DFT results

Compound	Space group	System	Method	Remark	Result
rhombohedral Ba2RuAlO6	R-3m, #166	neutral Ru-on-Al antisite defect (site 2 of 2), 40-atom supercell, referenced to the pure elements	MACE-MPA-0 (machine-learned potential)	not the ground state	formation energy 4.8 eV
tetragonal Sc3ZrSn2	P-4m2, #115	-	vdW-DF-C09	-	density of states N(E) averaged over approximately EF ± 0.4 eV 0.873 states/eV per atom
CaC4O4	I41/amd	-	hybrid DFT (HSE06)	-	calculated band gap 5.5 eV
monoclinic ordered ScTa0.5Nb0.5O4	Cm, #8	-	DFT (PBEsol)	-	calculated band gap 3.3 eV
NiBiF5	C2/c	Sn substituting for Bi, 1 in 4	PBEsol+U	not the ground state	M_tot per cell 7 μ_B; largest on-site spin moment 1.772 μ_B
cubic PtSbTe	P213, #198	-	hybrid DFT (HSE06)	-	calculated band gap 0.0 eV
MnBiSe2Br	-	film, in (001) orientation,, with a thickness of about 13 Å	DFT (PBEsol)	not the ground state	work function 4.0 eV
W2Ga2Al7	C2/m	(010) surface, 12.2 Å film	HISS+SOC	-	work function 4.0 eV